At the G0W0@ωB97X-D3(BJ)//ωB97X-D3(BJ) level, gaseous ZnCl(OEt) (name: chloro(ethoxo)zinc) (remark: not checked against measurements) shows a binding energy of occupied level 14 (counted from the highest, with levels of like energy grouped) of 30.2 eV.
At the HSE06 level, a vacancy–boron defect pair (Va_N–B_Al) in AlN (aluminum nitride) (net spin 1 μB at charge +2 and 0 μB at charge +1) (remark: such values missed their lab check) shows a relaxation energy (charge +2, from the geometry of charge +1) of 1.10 eV, a Huang Rhys factor (charge +2, from the geometry of charge +1) of 29, an effective phonon energy (charge +2, along the +2/+1 configuration coordinate) of 34 meV, a relaxation energy (charge +1, from the geometry of charge +2) of 1.21 eV, a Huang Rhys factor (charge +1, from the geometry of charge +2) of 26 and an effective phonon energy (charge +1, along the +2/+1 configuration coordinate) of 43 meV.
According to RPBE on r2SCAN geometries, Hf on Ti's site in amorphous Ru50Ti50 (mean over sites) (remark: not checked against measurements; a learned potential made the glass; only 1 site gave a value) has a substitution energy (against bulk Hf and bulk Ti) of 0.29 eV.
At the r²SCAN level, an In atom (bonded to 5 O; 3.26 Å from the defect) at an O vacancy (charge 0; the missing O was bonded to 4 In; nearest metals In at 1.7 Å, In at 2.2 Å, In at 2.4 Å, In at 2.8 Å and In at 3.3 Å) in amorphous In-Ga mixed oxide with a molar In-to-Ga ratio of 3:1 (remark: not checked against measurements; a learned potential made the glass; it may ionize in a larger cell; with the core hole its sign may differ) shows an initial-state In 1s binding-energy shift (relative to its element's mean in the defect-free film) of -0.23 eV and an initial-state In 1s binding-energy shift (relative to the same atom without the defect) of 0.03 eV.